DFT results

r²SCAN run on tetragonal Al4Ca (I4/mmm), vacant aluminum site neighboring oxygen in an interstitial position (Va_Al–O_i), vacancy on the 4e Al site, in a hole beside the vacant site (remark: not checked against measurements) finished: formation energy relative to the most stable O site in the extreme Al-rich limit, where a native defect has zero formation energy = 0.46 eV, formation energy relative to the most stable O site in the extreme Ca-rich limit, where a native defect has zero formation energy = 0.06 eV, ΔE_f relative to the most stable O site (midpoint chemical potentials) = 0.10 eV